DFT results

crystal  symmetry  theory  ΔEf [eV per atom]
In2Ge3S3Te3  R3m, #160  rVV10  -0.28